Crystal & Space group & Case & Theory & Bulk modulus B [GPa] \\
\hline
barium nitride (BaN$_2$) & C2/c, monoclinic & spin polarization neglected & DFT-r2SCAN & 56 \\
V$_3$Si$_2$O$_8$ & Cmce, orthorhombic & - & DFT-r2SCAN & 188 \\